DFT results

Calculations on Zr2PPo in R-3m, no. 166 with PBEsol yield a density of 7.95 g/cm³ and a states at Fermi level of 0.50 per eV per atom.
With r²SCAN+rVV10, we obtain for LuCuSe2 in P3m1, no. 156 a net moment of 0.00 μB per atom.
With r2SCAN, we obtain for PbYBiSe4 in P2/m, no. 10 an electronic permittivity of 13.97.
With PBEsol with the coupling to phonons, we obtain for HfTiMoB2 in Amm2, no. 38 a Sommerfeld coefficient γ of 12.18 mJ/(mol K²).
With r2SCAN, we obtain for LaMgO(BO3) in P21/c a volume of 12.7 Å³ per atom.
With HSE06, we obtain for Cu3TaTe4 in P-43m a computed band gap of 1.72 eV.
With r2SCAN, we obtain for CaY2C6 in C2/m, no. 12 an energy above competing phases of 63 meV/atom and a states at Fermi level of 0.19 per eV per atom.
Calculations on wollastonite (CaSiO3) in P-1 with r2SCAN yield an electronic permittivity of 2.71, a lowest optical vibration at Γ of 81 cm⁻¹ and a highest vibration at Γ, with the longitudinal shift of 1135 cm⁻¹.
Calculations on InI2Br in I4/mmm, no. 139 with r²SCAN+rVV10 yield a volume of 36.8 Å³ per atom.
With a fit to the RPA's screening (on r²SCAN's bands), we obtain for In(SH)S in Pmn21, no. 31 an inverse range of the screening of 1.25 Å⁻¹.
With r2SCAN, we obtain for Na5LiSn2 in I-42d, no. 122 a net moment of 0.00 μB per atom.
With r2SCAN, we obtain for KScCr2O8 in P-3 a computed band gap of 2.65 eV.
With r²SCAN+rVV10, we obtain for Ga2GeI2 in P3m1, no. 156 a volume of 31.1 Å³ per atom.
With r²SCAN+rVV10, we obtain for KCdSb in P4/nmm, no. 129 a volume of 31.4 Å³ per atom.
With r²SCAN+rVV10, we obtain for Cs2CdGe4 in Imm2, no. 44 (gap: HSE06, wavelength: 1550, thickness: 500) a computed Kane energy of the transition across the least direct gap of 0.00 eV.
With PBEsol, we obtain for Ca2Mg2Cd7 in Ibam, no. 72 a net moment of 0.00 μB per atom.
With r2SCAN, we obtain for LiTcN2 in P63/mmc, no. 194 an energy of formation of -0.59 eV per atom.
With r2SCAN, we obtain for MgRh4Al3 in I4/mmm, no. 139 a phonon-limited resistivity at 300 K along the best direction in r2SCAN of 2.74 μΩ cm.
With HSE06, we obtain for ZnBe3Te4 in P-43m, no. 215 an energy of formation of -0.51 eV per atom.
Calculations on LaTaON2 in Imma with HSE06 yield a computed band gap of 1.35 eV. In the lab, LaTaON2 (phase not stated) shows an optical gap of 2.0 eV (powder, diffuse reflectance onset).
With r2SCAN, we obtain for SrBe3O4 in P-62c, no. 190 an electronic permittivity of 2.98.
Calculations on SrAlSiH in P-3m1 with r2SCAN yield an electronic permittivity by r2SCAN of 12.83.
Calculations on Cs2ZrO3 in Cmcm, no. 63 with r²SCAN, of the electrons alone, at long wavelengths yield a birefringence of 0.063 and a refractive index of 1.839.
With r2SCAN, we obtain for K2NaCu3As2 in R3m, no. 160 an energy of formation of -0.39 eV per atom.
Calculations on RaZrO3 in Pm-3m, no. 221 with r2SCAN yield a density of 7.93 g/cm³, an energy above competing phases of -53 meV/atom and a cohesive energy of 6.65 eV/atom.
Calculations on BaTiOF4 in C2, no. 5 with r2SCAN yield a density of 4.63 g/cm³ and a cohesive energy of 5.70 eV/atom.
With HSE06, we obtain for BaInSbO in Pmn21 a computed band gap of 1.65 eV.
With r²SCAN+rVV10, we obtain for LiV2O6H in P2/c a density of 3.42 g/cm³, an energy above competing phases of 61 meV/atom and a cohesive energy of 5.35 eV/atom.
Calculations on CaRh2O4 in Pmmn, no. 59 (temperature: 300, grain: 20) with r2SCAN yield a lattice thermal conductivity in its best direction at 300 K by the Boltzmann equation in r2SCAN of 42.55 W/(m K), a mean lattice thermal conductivity with one isotope of each element at 300 K by the Boltzmann equation in r2SCAN of 27.02 W/(m K), a share of the heat-carrying phonons' scattering that is by four-phonon collisions at 300 K by the Boltzmann equation in r2SCAN of 5 % and a free path beyond which half of the heat is carried at 300 K by the Boltzmann equation in r2SCAN of 51.6 nm.
Calculations on RbTlWO4 in C2/c, no. 15 with r2SCAN yield a density of 6.73 g/cm³, an energy above competing phases of 4 meV/atom and a cohesive energy of 5.22 eV/atom.
Calculations on Li4SeBr2 in R3m with r²SCAN+D4, harmonic yield a lowest optical phonon at Γ (negative if imaginary) by r2SCAN of 23 cm⁻¹, a highest phonon at Γ without the LO shift by r2SCAN of 393 cm⁻¹, a lowest phonon among the waves that double the cell (negative if imaginary) by r2SCAN of 12 cm⁻¹, a most imaginary phonon (negative, or 0 if there is none) by r2SCAN of 0 cm⁻¹, a top of the phonon spectrum by r2SCAN of 458 cm⁻¹ and a mean phonon frequency by r2SCAN of 213 cm⁻¹.
Calculations on CsOH in Cmc21, no. 36 with r2SCAN yield a net moment of 0.00 μB per atom.